DFT results

| Crystal | Space group | Case | Method | Remark | Result |
|---|---|---|---|---|---|
| 4H-SiC | P63mc, hexagonal | Sc_Si-O_i, 4H polytype, charge +1, spin 1, on the quasi-cubic site of Si, about C1 symmetry, nucleus: C with 1 O at 1.37 Å, 2 Si at 1.83 Å and 1 Sc at 2.48 Å, with the most spin | hybrid DFT (HSE06) | the ground state is unsure | ¹³C isotropic hyperfine parameter a_iso 38.1 MHz; axial component b of the carbon-13 hyperfine tensor (A∥ = a + 2b) 30.3 MHz; Voronoi spin population of the atom 0.617 electrons; s contribution to the site's PAW-sphere spin magnetisation 0.022 electrons; local p-channel spin population (PAW-sphere projection) 0.326 electrons |
| C | Fd-3m | Be on C's site next to N on C's site, charge +1, spin 1, about C3v symmetry, nucleus: C with 4 C at 1.54 to 1.55 Å, 2.43 Å from the atom with the most spin, mean of 6 alike | DD-PBE0 on HSE06 geometries | - | ¹³C isotropic hyperfine parameter a_iso 5.97 MHz; axial component b of the carbon-13 hyperfine tensor (A∥ = a + 2b) 2.42 MHz; Voronoi spin population of the atom 0.034 electrons |